First-principles data

r²SCAN ΔSCF on r²SCAN+rVV10 geometries run on pristine (-111) facet of m-HfO2, surface O atom (bonded to 2 Hf; level with the surface's top heavy atom; one of 3 alike) (remark: its lab check passed, but had no case like this) finished: O 1s XPS binding energy on the vacuum scale with single-line experimental calibration = 534.35 eV, O 1s chemical shift referenced to the substrate's own O 1s line = -1.13 eV, initial-state contribution to the O 1s core-level shift relative to the substrate peak = -1.24 eV, final-state relaxation term in BE(O 1s) − BE(substrate O 1s) = 0.11 eV
r²SCAN ΔSCF on r²SCAN+rVV10 geometries run on α-cristobalite SiO2(101) surface with 4.9 single silanol groups per nm², surface O atom (bonded to Si, and to Hf of the adsorbate; 0.3 Å below the adsorbate-free surface's top heavy atom) beside reacted Hf(OEt)4 (turned into C8H21HfO4 (with H from the slab, on O)), 0.61 nm⁻² coverage (remark: its lab check passed, but had no case like this; other products may be lower) finished: O 1s BE (vs. E_vac of the adsorbate-free surface, one-point calibration to experiment) = 535.94 eV, O 1s chemical shift referenced to the substrate's own O 1s line = -2.03 eV, initial-state contribution to the O 1s core-level shift relative to the substrate peak = -1.45 eV, final-state relaxation term in BE(O 1s) − BE(substrate O 1s) = -0.58 eV